Computed values

| compound | symmetry | functional | remark | result |
|---|---|---|---|---|
| MnTiIrO6 | Pc | r²SCAN+U | the magnetic order is undecided | maximum atomic magnetic moment μ_max 2.79 Bohr magnetons; saturation magnetization 0.38 T; abs(P(E_F)) 19 %; energy of the lowest non-ferromagnetic order relative to the ferromagnetic state 0.0 meV per magnetic atom |
| monoclinic Bi2Ni2S5 | C2/m | r²SCAN+rVV10 | - | maximum atomic magnetic moment μ_max 1.33 Bohr magnetons; saturation magnetization 0.00 T; energy of the lowest non-ferromagnetic order relative to the ferromagnetic state -102 meV per magnetic atom |
| orthorhombic Fe3GaO6 | Pna21 | HSE06 | - | maximum atomic magnetic moment μ_max 3.93 Bohr magnetons; saturation magnetization 0.00 T; energy of the lowest non-ferromagnetic order relative to the ferromagnetic state -196 meV per magnetic atom |
| RbSrFe3O6 | P21 | r²SCAN+U | - | maximum atomic magnetic moment μ_max 3.72 Bohr magnetons; saturation magnetization 0.00 T; energy of the lowest non-ferromagnetic order relative to the ferromagnetic state -273 meV per magnetic atom |